## amorphous In-Ga-Zn oxide (In:Ga:Zn = 3:1:1), In atom (bonded to 5 O at 2.00 to 2.23 Å), defect-free, quenched sample 6
LAK on r²SCAN geometries results
remark: such values missed their lab check, which had only other elements; a learned potential made the glass
quadrupole coupling C_Q of ¹¹⁵In: -276 MHz

## bare β-Ga2O3(010), ordered monolayer of the carboxylic acid C9H18O2 (R-COOH → RCOO* + H*, R = octyl, H* on a surface anion), 4.37 molecules per nm², 3 per cell
optB88-vdW on rev-vdW-DF2 geometries results
remark: not checked against measurements; the uncoated surface has a lower, rebuilt form
reaction energy per molecule (from the uncoated surface and the gas, negative if favourable): -3.31 eV

## transition state in the aqueous cleavage of the Si-Si bond of Si(SiH3)F2-SiH3 (a cluster model of silicon) by water, 1 further explicit water, in pure water, direct path with no adduct; at this point: Si-O forms, Si-Si breaks and H transfer
ωB97M-V/SMD//B3LYP-D4 results
Si-Si Wiberg bond order (bond to the leaving group): 0.16
intrinsic atomic orbital charge on the central Si: 1.58 e
intrinsic atomic orbital charge on the leaving Si: -0.25 e
Si-O Wiberg bond order (forming bond): 0.69

## C transport along the Σ9 (221) symmetric [1-10]-tilt grain boundary in face-centered cubic Ag
DFT-PBEsol results
remark: the same calculation in r2SCAN missed its lab check
energy of the substitutional C above the most stable state of C there: 0.56 eV
energy of the interstitial C above the most stable state of C there: 0.00 eV

## slab model of the orthorhombic Pbcn ZrO2 (001) surface (free-standing, 6 cation layers), indexed in a 5.0 × 5.6 × 5.2 Å basis, double-sided H2O adsorption, 1 per side per 28 Å² cell
HSE06 on r²SCAN+rVV10 geometries results
remark: the same calculation in r2SCAN+rVV10 missed its lab check; the Pbcn crystal isn't quite a minimum; it may have no barrier to the lower form; only metastable
surface energy (mean of both faces, relative to the crystal and free H2O at 0 K): 0.68 J/m²

## α-alumina (No. 167), C-for-O substitution, overall spin moment 0 μB when the defect charge is +6, 1 μB when it is +5, metastable arrangement when it is +5
DFT-HSE06 results
remark: it has rearranged away from the named sites; one charge is never the lowest (negative U); the same atoms are lower as another defect; an unsure charge correction; such values missed their lab check
relaxation energy (charge +6, from the geometry of charge +5): 1.78 eV
Huang Rhys factor (charge +6, from the geometry of charge +5): 40
effective phonon energy (charge +6, along the +6/+5 configuration coordinate): 38 meV
relaxation energy (charge +5, from the geometry of charge +6): 1.88 eV
Huang Rhys factor (charge +5, from the geometry of charge +6): 39
effective phonon energy (charge +5, along the +6/+5 configuration coordinate): 42 meV

## TiSi(210) slab with one Ru atom substituted at the Si site 5.0 Å below its Si/Ti-terminated surface, lattice parameters b < c < a
rev-vdW-DF2 results
height of Ru above the clean surface's top atoms: -4.78 Å
displacement of Ru from the lattice site: 0.26 Å
distance from Ru to the nearest Si: 2.44 Å
distance from Ru to the nearest Ti: 2.48 Å
Bader charge of Ru: -1.49 e
largest displacement of a host atom: 0.20 Å

## gas-phase protolysis Ni(EtCp)2 + HCl → Ni(EtCp)Cl + EtCpH, EtCpH: 1-ethylcyclopentadiene
PW6B95-D3(BJ)//ωB97X-D3(BJ) results
remark: the same calculation in ωB97M-V missed its lab check on transition metals' reaction enthalpies
reaction enthalpy at 298 K: 8.8 kJ/mol